Calculated properties

* the third transition state in the aqueous cleavage of the Si-N bond of Si(NHSiH3)2(NH2)-NHSiH3 (a cluster model of silicon nitride) by water (helped by H3PO4), 3 further explicit waters, etchant at 1 mol/L, associative path; at this point: Si-N breaks: B3LYP-D4/C-PCM silicon–nitrogen separation along the bond to the leaving group 2.536 Å, abs(ν_imag) 132 cm⁻¹
* fifth intermediate in the aqueous cleavage of the Si-N bond of Si(NH2)3-N(SiH3)2 (a cluster model of silicon nitride) by water (helped by H3PO4), 3 further explicit waters, etchant at 1 mol/L, associative path; at this point: adduct: B3LYP-D4/C-PCM silicon–nitrogen separation along the bond to the leaving group 1.992 Å
* Si(OH)3-N(SiH3)2 cluster model of silicon nitride at the second transition state of H3PO4-mediated Si–N bond hydrolysis in water, 3 further explicit waters, etchant at 1 mol/L, associative path; at this point: H transfer: B3LYP-D4/C-PCM silicon–nitrogen separation along the bond to the leaving group 2.017 Å, abs(ν_imag) 636 cm⁻¹
* third intermediate in the aqueous cleavage of the Si-N bond of Si(CH3)(NH2)2-NHSiH3 (a cluster model of SiCN) by water (helped by H3PO4), 3 further explicit waters, etchant at 1 mol/L, associative path; at this point: adduct: B3LYP-D4/C-PCM silicon–nitrogen separation along the bond to the leaving group 2.023 Å, Si–O distance to the incoming group 1.635 Å, bond angle between the newly attached and departing groups 90 deg
* first transition state in the aqueous cleavage of the Si-N bond of Si(NHSiH3)2(NH2)-NH2 (a cluster model of silicon nitride) by HF with H3O⁺, 3 further explicit waters, etchant at 1 mol/L, its parts already together, associative path; at this point: Si-F forms and 2 H transfers: B3LYP-D4/C-PCM silicon–nitrogen separation along the bond to the leaving group 1.897 Å, abs(ν_imag) 164 cm⁻¹, Si-F distance (forming bond) 2.361 Å, ∠(incoming group···central atom–leaving group) 172 deg
* fifth transition state in the aqueous cleavage of the Si-N bond of Si(NH2)2F-NHSiH3 (a cluster model of silicon nitride) by two HF, 3 further explicit waters, etchant at 1 mol/L, its parts already together, associative path; at this point: Si-N breaks: B3LYP-D4/C-PCM silicon–nitrogen separation along the bond to the leaving group 2.943 Å, abs(ν_imag) 92 cm⁻¹
* fourth transition state in the aqueous cleavage of the Si-N bond of SiF3-NHSiH3 (a cluster model of silicon nitride) by HF, 3 further explicit waters, etchant at 1 mol/L, associative path; at this point: Si-N breaks and H transfer: B3LYP-D4/C-PCM silicon–nitrogen separation along the bond to the leaving group 3.324 Å, abs(ν_imag) 52 cm⁻¹
* the first transition state in the aqueous cleavage of the Si-N bond of SiH-NH at a corner of the cage Si4(NH)6, whose other corners bear H (a cluster model of silicon nitride) by water, 3 further explicit waters, in pure water, associative path; at this point: Si-O forms and H transfer: B3LYP-D4/C-PCM silicon–nitrogen separation along the bond to the leaving group 1.884 Å, abs(ν_imag) 140 cm⁻¹, Si-O distance (forming bond) 2.575 Å, ∠(incoming group···central atom–leaving group) 74 deg
* fourth transition state in the aqueous cleavage of the Si-N bond of Si(OH)-NH at a corner of the cage Si4(NH)6, whose other corners bear H (a cluster model of silicon nitride) by water (helped by H3PO4), 3 further explicit waters, etchant at 1 mol/L, associative path; at this point: 2 H transfers: B3LYP-D4/C-PCM silicon–nitrogen separation along the bond to the leaving group 2.077 Å, abs(ν_imag) 302 cm⁻¹
* second intermediate in the aqueous cleavage of the Si-N bond of SiF-NH at a corner of the cage Si4(NH)6, whose other corners bear H (a cluster model of silicon nitride) by water (helped by H3PO4), 3 further explicit waters, etchant at 1 mol/L, associative path; at this point: adduct: B3LYP-D4/C-PCM silicon–nitrogen separation along the bond to the leaving group 1.742 Å, Si–O distance to the incoming group 1.674 Å, bond angle between the newly attached and departing groups 123 deg
* fourth transition state in the aqueous cleavage of the Si-N bond of SiH2(NH2)-NHSiH3 (a cluster model of hydrogen-rich nitride or polysilazane) by water (helped by H3PO4), 3 further explicit waters, etchant at 1 mol/L, associative path; at this point: H transfer: B3LYP-D4/C-PCM silicon–nitrogen separation along the bond to the leaving group 1.978 Å, abs(ν_imag) 736 cm⁻¹
* the first transition state in the aqueous cleavage of the Si-N bond of Si(NHSiH3)3-NH2 (a cluster model of silicon nitride) by F⁻, 3 further explicit waters, etchant at 1 mol/L, associative path; at this point: Si-F forms: B3LYP-D4/C-PCM silicon–nitrogen separation along the bond to the leaving group 1.756 Å, abs(ν_imag) 116 cm⁻¹, Si-F distance (forming bond) 2.239 Å, ∠(incoming group···central atom–leaving group) 81 deg
* first activated complex in the rupture of the Si–N bond of Si(OH)3–NH2 (a cluster mimicking silicon nitride) by OH⁻ in aqueous medium, 1 further explicit water, etchant at 1 mol/L, associative path; at this point: Si-O forms and H transfer: B3LYP-D4/C-PCM silicon–nitrogen separation along the bond to the leaving group 1.714 Å, abs(ν_imag) 195 cm⁻¹, Si-O distance (forming bond) 2.399 Å, ∠(incoming group···central atom–leaving group) 83 deg
* sixth transition state in the aqueous cleavage of the Si-N bond of Si(NH2)2F-NHSiH3 (a cluster model of silicon nitride) by NH3, 3 further explicit waters, etchant at 1 mol/L, associative path; at this point: Si-N breaks: B3LYP-D4/C-PCM silicon–nitrogen separation along the bond to the leaving group 2.487 Å, abs(ν_imag) 83 cm⁻¹
* fourth transition state in the aqueous cleavage of the Si-N bond of Si(NHSiH3)2(OH)-NHSiH3 (a cluster model of silicon nitride) by water (helped by H3PO4), 3 further explicit waters, etchant at 1 mol/L, associative path; at this point: 2 H transfers: B3LYP-D4/C-PCM silicon–nitrogen separation along the bond to the leaving group 1.991 Å, abs(ν_imag) 160 cm⁻¹
* fifth transition state in the aqueous cleavage of the Si-N bond of Si(NH2)2F-NHSiH3 (a cluster model of silicon nitride) by acid hydrolysis with H3O⁺, 3 further explicit waters, etchant at 1 mol/L, associative path; at this point: 3 H transfers: B3LYP-D4/C-PCM silicon–nitrogen separation along the bond to the leaving group 1.833 Å, abs(ν_imag) 711 cm⁻¹
* third transition state in the aqueous cleavage of the Si-N bond of Si(OH)2F-NHSiH3 (a cluster model of silicon nitride) by water, 3 further explicit waters, in pure water, associative path; at this point: H transfer: B3LYP-D4/C-PCM silicon–nitrogen separation along the bond to the leaving group 1.810 Å, abs(ν_imag) 661 cm⁻¹
* the third transition state in the aqueous cleavage of the Si-N bond of Si(NH2)3-NHSiH3 (a cluster model of silicon nitride) by F⁻ with NH4⁺, 3 further explicit waters, etchant at 1 mol/L, its parts already together, associative path; at this point: Si-N breaks: B3LYP-D4/C-PCM silicon–nitrogen separation along the bond to the leaving group 2.558 Å, abs(ν_imag) 94 cm⁻¹
* the first intermediate in the aqueous cleavage of the Si-N bond of Si(NH2)3-N(SiH3)2 (a cluster model of silicon nitride) by water (helped by NH3), 3 further explicit waters, etchant at 1 mol/L, associative path; at this point: adduct: B3LYP-D4/C-PCM silicon–nitrogen separation along the bond to the leaving group 1.801 Å, Si–O distance to the incoming group 1.854 Å, bond angle between the newly attached and departing groups 89 deg
* second transition state in the aqueous cleavage of the Si-N bond of Si(OH)3-NHSi(OH)3 (a cluster model of silicon nitride) by water, 3 further explicit waters, in pure water, associative path; at this point: 2 H transfers: B3LYP-D4/C-PCM silicon–nitrogen separation along the bond to the leaving group 2.068 Å, abs(ν_imag) 338 cm⁻¹
* the first intermediate in the aqueous cleavage of the Si-N bond of Si(NH2)3-NHSiH3 (a cluster model of silicon nitride) by HF with HCl, 3 further explicit waters, etchant at 1 mol/L, its parts already together, associative path; at this point: adduct: B3LYP-D4/C-PCM silicon–nitrogen separation along the bond to the leaving group 1.719 Å, Si–F distance to the incoming group 1.704 Å, bond angle between the newly attached and departing groups 92 deg
* gas-phase ligand exchange SiH3N(CH3)2 + Zn(C2H5)2 → SiH3CH2CH3 + Zn(N(CH3)2)(C2H5): ωB97X-D3(BJ) r(Si–N) of the reacting bond in the first reactant 1.72 Å, Mayer bond order in reactant 1 of the Si–N bond involved in the reaction 1.11, Si Hirshfeld charge (first reactant) 0.34 e, length of the reacting Zn–C bond in the second reactant 1.96 Å, Mayer bond index for the Zn-C bond that reacts in the second reactant 0.97, Hirshfeld charge of the zinc atom in the second reactant 0.48 e
* gas-phase reaction Si(CH3)2(N(CH3)2)2 + cyclo[NHSiH2NHSiH2] → Si(CH3)2(N(CH3)2)(NHSiH2NHSiH2N(CH3)2), second reactant: a molecular model of a silazane ring of two Si; surface modeled: silicon nitride: ωB97X-D3(BJ) silicon–nitrogen distance across the broken bond in the product 5.22 Å, residual Si···N Mayer bond order in the product after cleavage of that bond 0.00, Si-N distance (shorter new bond in the product) 1.71 Å, Si-N Mayer bond order (shorter new bond in the product) 1.17, Si-N distance (longer new bond in the product) 1.73 Å, Si-N Mayer bond order (longer new bond in the product) 1.10
* sixth transition state in the aqueous cleavage of the Si-N bond of Si(NH2)2F-NHSiH3 (a cluster model of silicon nitride) by HF, 4 further explicit waters, etchant at 1 mol/L, associative path; at this point: Si-N breaks: B3LYP-D4/C-PCM silicon–nitrogen separation along the bond to the leaving group 2.620 Å, abs(ν_imag) 76 cm⁻¹
* first intermediate in the aqueous cleavage of the Si-N bond of Si(OSiH3)(NH2)2-NHSiH3 (a cluster model of silicon oxynitride) by F⁻, 3 further explicit waters, etchant at 1 mol/L, associative path; at this point: adduct: B3LYP-D4/C-PCM silicon–nitrogen separation along the bond to the leaving group 1.745 Å, Si–F distance to the incoming group 1.796 Å, bond angle between the newly attached and departing groups 90 deg
* third intermediate in the aqueous cleavage of the Si-N bond of Si(NH2)2F-NHSiH3 (a cluster model of silicon nitride) by F⁻, 3 further explicit waters, etchant at 1 mol/L, associative path; at this point: adduct: B3LYP-D4/C-PCM silicon–nitrogen separation along the bond to the leaving group 1.852 Å, Si–O distance to the incoming group 1.766 Å, bond angle between the newly attached and departing groups 175 deg
* TS2 of Si-N scission by HCl(aq) (silicon nitride modeled as the cluster Si(NHSiH3)2(OH)-NHSiH3), 3 further explicit waters, etchant at 1 mol/L, its parts already together, associative path; at this point: Si-N breaks: B3LYP-D4/C-PCM silicon–nitrogen separation along the bond to the leaving group 2.535 Å, abs(ν_imag) 130 cm⁻¹
* second transition structure along the aqueous reaction pathway for F⁻-mediated Si–N scission in SiCN modeled as a Si(CH3)2(NH2)-NHSiH3 cluster, 3 further explicit waters, etchant at 1 mol/L, associative path; at this point: Si-N breaks and H transfer: B3LYP-D4/C-PCM silicon–nitrogen separation along the bond to the leaving group 2.026 Å, abs(ν_imag) 1081 cm⁻¹
* the first transition state in the aqueous cleavage of the Si-N bond of Si(CH3)2(NH2)-NHSiH3 (a cluster model of SiCN) by HF, 3 further explicit waters, etchant at 1 mol/L, associative path; at this point: Si-F forms: B3LYP-D4/C-PCM silicon–nitrogen separation along the bond to the leaving group 1.721 Å, abs(ν_imag) 94 cm⁻¹, Si-F distance (forming bond) 2.504 Å, ∠(incoming group···central atom–leaving group) 82 deg
* first intermediate in the aqueous cleavage of the Si-N bond of Si(NH2)F2-NH2 (a cluster model of silicon nitride) by acid hydrolysis with H3O⁺, 3 further explicit waters, etchant at 1 mol/L, associative path; at this point: adduct: B3LYP-D4/C-PCM silicon–nitrogen separation along the bond to the leaving group 1.936 Å, Si–O distance to the incoming group 1.808 Å, bond angle between the newly attached and departing groups 176 deg
* second intermediate along the H3PO4-mediated Si–N hydrolysis pathway of an aqueous SiH(OH)2-NHSiH3 cluster representing Si3N4, 3 further explicit waters, etchant at 1 mol/L, associative path; at this point: adduct: B3LYP-D4/C-PCM silicon–nitrogen separation along the bond to the leaving group 2.076 Å
* gas-phase ligand exchange SiH2Cl2 + Al(N(CH3)2)3 → SiH2ClN(CH3)2 + Al(N(CH3)2)2Cl: ωB97X-D3(BJ) Si-N distance (new bond, first product) 1.70 Å, first-product Mayer bond order for the newly created Si–N bond 1.21, Hirshfeld charge of Si in the first product 0.36 e, length of the new aluminum–chlorine bond in the second reaction product 2.10 Å, Mayer's bond order for the new aluminum-chlorine bond in the second-listed product 1.13, Hirshfeld charge of the aluminum atom in the second product 0.57 e